Computed values

HSE06-D3(BJ)//r2SCAN+rVV10 predicts that the reaction N-H* + MoCl5 → N-MoCl4* + HCl at a full inhibitor layer of dichlorodimethylsilane (bound by SiMe2Cl2 + H* → SiC2H6Cl* + HCl; 2.6 per nm²) on a-Si3N4 with 4.3 NH2/nm² and 4.3 NH/nm² (A = 1.16 nm² per cell) (remark: not checked against measurements; from a constrained structure, not a true saddle; its edge-sharing tetrahedra may be unusually reactive; one patch of a glass that a learned potential made; the slab has a lower form) has an apparent activation energy relative to the separated reactants of -0.10 eV and a TS energy on the inhibited surface relative to that on the uninhibited surface, each at its best site of 1.17 eV.
r2SCAN gives sulfur at the oxygen position in m-HfO2 (at the O site with 3 Hf neighbors (average distance 2.08 Å), spin moment 0 μB in the +6 charge state and 1 μB in the +5 charge state, with the +6 charge state in a metastable structure) (remark: it has rearranged away from the named sites; the same atoms are lower as another defect; one charge is never the lowest (negative U); an unsure charge correction; one vibration describes it poorly; from an extrapolated curve; such values missed their lab check) a dimensionless Huang–Rhys coupling constant S for the defect relaxing in charge state +6 from its charge +5 geometry of 39.